Calculated properties

crystal; method; remark; result
the gas-phase reaction ZrBr3 → ZrBr2 + Br; ωB97M-V//PBE0-D3(BJ); "not checked against measurements; a ground state's spin is unsure"; "bond dissociation enthalpy at 298 K 433.0 kJ mol⁻¹; Gibbs free energy change of the reaction at 298 K and 1 bar 392 kJ mol⁻¹; Gibbs free energy change of the reaction at 500 K and 1 bar 363 kJ mol⁻¹; Gibbs free energy change of the reaction at 700 K and 1 bar 334 kJ mol⁻¹"
gas-phase reaction SnCl(OiPr)3 → SnCl(OiPr)2 + OiPr; ωB97M(2)//PBE0-D3(BJ); not checked against measurements; bond dissociation enthalpy at 298 K 328.9 kJ mol⁻¹
the gas-phase reaction Si(CH2Ph)(OMe)3 → Si(OMe)3 + CH2Ph; ωB97M-V//PBE0-D3(BJ); -; "bond dissociation enthalpy at 298 K 364.4 kJ mol⁻¹; Gibbs free energy change of the reaction at 298 K and 1 bar 307 kJ mol⁻¹; Gibbs free energy change of the reaction at 500 K and 1 bar 265 kJ mol⁻¹; Gibbs free energy change of the reaction at 700 K and 1 bar 224 kJ mol⁻¹"
the gas-phase reaction MgCl(OMe) → MgCl + OMe; ωB97M(2)//PBE0-D3(BJ); not checked against measurements; bond dissociation enthalpy at 298 K 378.5 kJ mol⁻¹